First-principles data

gas-phase reaction TaF4I → TaF4 + I; r2SCAN-D4//PBE0-D3(BJ); bond dissociation enthalpy at 298 K: 269.3 kJ/mol
gas-phase reaction TiCp2Cl2 → TiCp2Cl + Cl; PBE0-D3(BJ); bond dissociation enthalpy at 298 K: 299.4 kJ/mol; reaction entropy at 298 K and 1 bar: 149 J/(mol K)
gas-phase reaction Pb(OH) → Pb + OH; ωB97M(2)//PBE0-D3(BJ) (remark: not checked against measurements; spin-orbit coupling is treated only roughly); bond dissociation enthalpy at 298 K: 273.0 kJ/mol
gas-phase reaction MnCp(CO)2(NH3) → MnCp(CO)2 + NH3; ωB97M-V//PBE0-D3(BJ) (remark: this method missed its lab check; unsure, as CCSD(T) disagrees; a ground state's spin is unsure); bond dissociation enthalpy at 298 K: 98.3 kJ/mol; Gibbs energy of reaction at 298 K and 1 bar: 46 kJ/mol; Gibbs energy of reaction at 500 K and 1 bar: 11 kJ/mol; Gibbs energy of reaction at 700 K and 1 bar: -23 kJ/mol
the gas-phase reaction TeI → Te + I; CCSD(T)//PBE0-D3(BJ) (remark: spin-orbit coupling is treated only roughly); bond dissociation enthalpy at 298 K: 171.9 kJ/mol
gas-phase reaction HfCp2Me2 → HfCpMe2 + Cp; ωB97M(2)//PBE0-D3(BJ) (remark: not checked against measurements); bond dissociation enthalpy at 298 K: 459.8 kJ/mol
the gas-phase reaction Rh(tfac)3 → Rh(tfac)2 + tfac, tfac: trifluoroacetylacetonato; r2SCAN-D4//PBE0-D3(BJ) (remark: not checked against measurements); bond dissociation enthalpy at 298 K: 321.1 kJ/mol
the gas-phase reaction InH → In + H; CCSD(T)//PBE0-D3(BJ) (remark: not checked against measurements; spin-orbit coupling is treated only roughly); bond dissociation enthalpy at 298 K: 240.5 kJ/mol
gas-phase reaction BCl2(acac) → BCl2 + acac, acac: acetylacetonato; ωB97M-V//PBE0-D3(BJ) (remark: not checked against measurements); bond dissociation enthalpy at 298 K: 568.2 kJ/mol; Gibbs energy of reaction at 298 K and 1 bar: 503 kJ/mol; Gibbs energy of reaction at 500 K and 1 bar: 458 kJ/mol; Gibbs energy of reaction at 700 K and 1 bar: 414 kJ/mol
gas-phase reaction MoO2(iPr-amd)2 → MoO2(iPr-amd) + iPr-amd, iPr-amd: N,N'-diisopropylacetamidinato; PBE0-D3(BJ) (remark: not checked against measurements); bond dissociation enthalpy at 298 K: 266.8 kJ/mol; reaction entropy at 298 K and 1 bar: 252 J/(mol K)
gas-phase reaction AlCl2(SH) → AlCl2 + SH; r2SCAN-D4//PBE0-D3(BJ) (remark: not checked against measurements); bond dissociation enthalpy at 298 K: 377.5 kJ/mol
the gas-phase reaction TaF → Ta + F; CCSD(T)//PBE0-D3(BJ) (remark: spin-orbit coupling is treated only roughly; the program warned about an electronic state); bond dissociation enthalpy at 298 K: 550.9 kJ/mol
the gas-phase reaction BMe2(SiH3) → BMe2 + SiH3; CCSD(T)//PBE0-D3(BJ) (remark: not checked against measurements); bond dissociation enthalpy at 298 K: 349.8 kJ/mol
gas-phase reaction WOF4(NH2Me) → WOF4 + MeNH2; r2SCAN-D4//PBE0-D3(BJ) (remark: this method missed its lab check); bond dissociation enthalpy at 298 K: 112.6 kJ/mol
gas-phase reaction SeCl(OtBu) → SeCl + OtBu; r2SCAN-D4//PBE0-D3(BJ) (remark: not checked against measurements); bond dissociation enthalpy at 298 K: 223.1 kJ/mol
gas-phase reaction SiF2 → SiF + F; PBE0-D3(BJ); bond dissociation enthalpy at 298 K: 621.4 kJ/mol; reaction entropy at 298 K and 1 bar: 128 J/(mol K)
the gas-phase reaction Pd(nacnac)2 → Pd(nacnac) + nacnac, nacnac: N,N'-dimethyl-2,4-pentanediiminato; ωB97M-V//PBE0-D3(BJ) (remark: not checked against measurements); bond dissociation enthalpy at 298 K: 296.0 kJ/mol; Gibbs energy of reaction at 298 K and 1 bar: 216 kJ/mol; Gibbs energy of reaction at 500 K and 1 bar: 162 kJ/mol; Gibbs energy of reaction at 700 K and 1 bar: 110 kJ/mol
the gas-phase reaction SnF3(OH) → SnF3 + OH; CCSD(T)//PBE0-D3(BJ) (remark: not checked against measurements); bond dissociation enthalpy at 298 K: 365.7 kJ/mol
gas-phase reaction Ga(MeCp) → Ga + MeCp; r2SCAN-D4//PBE0-D3(BJ) (remark: not checked against measurements); bond dissociation enthalpy at 298 K: 334.0 kJ/mol
gas-phase reaction La(SiH3)3 → La(SiH3)2 + SiH3; CCSD(T)//PBE0-D3(BJ) (remark: not checked against measurements); bond dissociation enthalpy at 298 K: 225.8 kJ/mol
the gas-phase reaction Sc(iPrCp)3 → Sc(iPrCp)2 + iPrCp; PBE0-D3(BJ) (remark: not checked against measurements); bond dissociation enthalpy at 298 K: 287.3 kJ/mol; reaction entropy at 298 K and 1 bar: 243 J/(mol K)
the gas-phase reaction AlCl2(OH) → AlCl2 + OH; CCSD(T)//PBE0-D3(BJ) (remark: not checked against measurements); bond dissociation enthalpy at 298 K: 532.1 kJ/mol
gas-phase reaction Ti(iBu)(OMe)3 → Ti(OMe)3 + iBu; ωB97M-V//PBE0-D3(BJ); bond dissociation enthalpy at 298 K: 218.0 kJ/mol; Gibbs energy of reaction at 298 K and 1 bar: 150 kJ/mol; Gibbs energy of reaction at 500 K and 1 bar: 101 kJ/mol; Gibbs energy of reaction at 700 K and 1 bar: 53 kJ/mol
the gas-phase reaction BH2F → BHF + H; r2SCAN-D4//PBE0-D3(BJ) (remark: not checked against measurements); bond dissociation enthalpy at 298 K: 416.4 kJ/mol
gas-phase reaction GaCl2(OPh) → GaCl2 + OPh; r2SCAN-D4//PBE0-D3(BJ) (remark: not checked against measurements); bond dissociation enthalpy at 298 K: 265.0 kJ/mol
the gas-phase reaction YCl3(OH2) → YCl3 + H2O; PBE0-D3(BJ) (remark: not checked against measurements); bond dissociation enthalpy at 298 K: 112.1 kJ/mol; reaction entropy at 298 K and 1 bar: 120 J/(mol K)
gas-phase reaction Li(NH2) → Li + NH2; PBE0-D3(BJ) (remark: not checked against measurements); bond dissociation enthalpy at 298 K: 282.5 kJ/mol; reaction entropy at 298 K and 1 bar: 109 J/(mol K)
gas-phase reaction Ti(NMe2)(OH)3 → Ti(NMe2)(OH)2 + OH; ωB97M-V//PBE0-D3(BJ) (remark: not checked against measurements); bond dissociation enthalpy at 298 K: 431.7 kJ/mol; Gibbs energy of reaction at 298 K and 1 bar: 388 kJ/mol; Gibbs energy of reaction at 500 K and 1 bar: 358 kJ/mol; Gibbs energy of reaction at 700 K and 1 bar: 329 kJ/mol
gas-phase reaction ScCl → Sc + Cl; PBE0-D3(BJ) (remark: not checked against measurements; a ground state's spin is unsure); bond dissociation enthalpy at 298 K: 451.8 kJ/mol; reaction entropy at 298 K and 1 bar: 105 J/(mol K)
gas-phase reaction Zr(NEt2)(OMe)3 → Zr(OMe)3 + NEt2; CCSD(T)//PBE0-D3(BJ) (remark: not checked against measurements); bond dissociation enthalpy at 298 K: 359.0 kJ/mol
gas-phase reaction W(CO)5(PMe3) → W(CO)4(PMe3) + CO; ωB97M(2)//PBE0-D3(BJ) (remark: this method missed its lab check); bond dissociation enthalpy at 298 K: 199.0 kJ/mol
gas-phase reaction SiH3(SMe) → SiH3 + SMe; ωB97M(2)//PBE0-D3(BJ) (remark: not checked against measurements); bond dissociation enthalpy at 298 K: 352.3 kJ/mol